melt-quenched amorphous InGaZnO4 (quench rate 3 K/ps), Zn atom (bonded to 3 O and 1 H; to 4 O without the defect; 1.88 Å from the defect) at an O vacancy holding one H (charge -1; as H on metal; the missing O was bonded to 1 Ga and 2 Zn; nearest metals Ga at 1.8 Å, Zn at 2.0 Å, Zn at 2.7 Å, Ga at 3.0 Å and Ga at 3.3 Å)
functional: r²SCAN
remark: such values missed their lab check; a learned potential made the glass; metals trap two of the electrons, and in HSE06 such forms are almost never as stable as charge +1; includes a lasting rearrangement of the glass
zinc-67 quadrupolar coupling C_Q: 37.6 MHz
electric field gradient asymmetry parameter: 0.74